Computed values

Compound  Case  Method  Remark  Isotropic ⁶⁷Zn hyperfine coupling [MHz]  Principal ⁶⁷Zn hyperfine value (smallest in size) [MHz]  Principal ⁶⁷Zn hyperfine value (middle in size) [MHz]  Principal ⁶⁷Zn hyperfine value (largest in size) [MHz]
low-density amorphous InGaZnO4 (4.75 g/cm³)  Zn atom (neighbours O at 1.79, 1.82 and 2.27 Å; nearest metal Zn at 2.90 Å; 2.9 Å from the defect) at an O vacancy (charge +1; the missing O was bonded to 1 In, 1 Ga and 2 Zn; nearest metals Zn at 2.1 Å, Ga at 2.2 Å, In at 2.4 Å, Zn at 2.9 Å and Zn at 2.9 Å)  r2SCAN meta-GGA  not checked against measurements; a learned potential made the glass; the isotropic part lacks core polarization; this form is never the stable one in HSE06  -24.1  -22.0  -22.8  -27.6